First-principles data

| Crystal | Symmetry | System | Functional | Remark | Result |
|---|---|---|---|---|---|
| O vacancy decorated with NH near the interface of amorphous HfO2 on amorphous In2O3 | - | a-HfO2 side of interface 1, d = 2.0 Å | HSE06 hybrid DFT | one site in one model; the passivant doesn't stay bonded at the defect; this method missed its lab check | isotropic N-14 hyperfine coupling of the atom with the most spin (charge state +4) 22.0 MHz |
| an isolated pair of neutral Zn and Tl atoms | - | lowest electronic state found, the interaction energy over the bare nuclei's repulsion | scalar-relativistic r2SCAN | not checked against measurements | screening function (0.8 Å apart) 0.0118; screening function (0.9 Å apart) 0.00828; screening function (1 Å apart) 0.00585 |
| a-SiO2 functionalized with OH at 4.1 groups/nm² | - | N atom (in a molecule with no bond to the surface; bonded to H and 2 C; accepting an H bond from O) of intact adsorbed HNMe2, at a coverage of 0.69/nm² | PBEsol ΔSCF on r2SCAN+rVV10 geometries | not checked against measurements; one small patch, and a learned potential made the glass; the surface is metastable, as it has a lower form; at best metastable, as a reacted form is lower | core-level N 1s binding-energy shift (relative to N bonded to H and 2 C in gaseous HNMe2) 0.98 eV |
| Si on Mo's site in free-standing monolayer 2H-MoS2 | - | - | r2SCAN+rVV10 | such values missed their lab check | transition level above valence band (+1/0) -0.08 eV; transition level below conduction band (+1/0) 1.85 eV; transition level relative to the vacuum level (+1/0) -6.24 eV; transition level above valence band (0/-1) 1.05 eV; transition level below conduction band (0/-1) 0.72 eV; transition level relative to the vacuum level (0/-1) -5.11 eV |
| zinc-blende AlSb | - | Cl substituting for Sb | HSE06 hybrid DFT | a charge may not be stable | lowest stable charge -2 e |
| gas-phase reaction SnEt4 → SnHEt3 + C2H4 | - | - | ωB97M(2)//PBE0-D3(BJ) | not checked against measurements | reaction enthalpy at 298 K 109.6 kJ/mol |
| CH3CHOH adsorbed on Mo(110) with an F precoverage of 10.7 nm⁻² | - | supercell area of 1.12 nm² | rev-vdW-DF2 | the layer rearranges into a higher form than its reference, and a lower one may exist; the layer has a lower arrangement that the search missed | net Bader charge on the adsorbate -0.30 e; work function change on adsorption -0.58 eV; highest harmonic wavenumber of the adsorbate 3550 cm-1 |
| gaseous Mg(SiH3)2 | - | - | PBE0-D3(BJ) | - | Mg-Si distance (centre to ligand) 2.580 Å; intrinsic atomic orbital charge on the central Mg 1.17 e; Bader charge on the central Mg 1.41 e |
| the reaction CH2CH* → CH2C* + H* on Al-terminated Al3Ti(110) | - | - | r2SCAN+rVV10//rev-vdW-DF2 | the same calculation in rev-vdW-DF2 missed its lab check | activation barrier from the adsorbed reactant 0.50 eV |
| HfSi | Pnma | Hf-site vacancy | r2SCAN meta-GGA | this method missed its lab check on diffusion in compounds | effective formation energy (stoichiometric crystal at 300 °C) 2.26 eV |
| intermediate in the aqueous cleavage of the Si-Br bond of Si(SiH3)3-Br (a cluster model of silicon after a halogen's etch) by HF2⁻ | - | 3 further explicit waters, etchant at 1 mol/L, associative path; at this point: adduct | ωB97M-V/SMD//B3LYP-D4 | - | Si-Br Wiberg bond order (bond to the leaving group) 0.27; intrinsic atomic orbital charge on the central Si 0.42 e; intrinsic atomic orbital charge on the leaving Br -0.69 e; Si-F Wiberg bond order (new bond) 0.44 |
| the reaction Al(EtCp)Cl2* → AlCl2* + (EtCp)* on Al-terminated RuAl(100) | - | - | harmonic transition-state theory on RPBE//rev-vdW-DF2 | - | log10 of the forward rate constant in s⁻¹ (200 °C) 4.5; log10 of the forward rate constant in s⁻¹ (300 °C) 6.1; log10 of the forward rate constant in s⁻¹ (400 °C) 7.3; log10 of the backward rate constant in s⁻¹ (300 °C, per site at unit coverages) 5.3; log10 of the reaction probability per collision from the gas (300 °C) -4.7 |